r2SCAN+rVV10 run on CaIn₂SnN₄ [#31], (010) slab finished: surface energy = 1.51 J/m²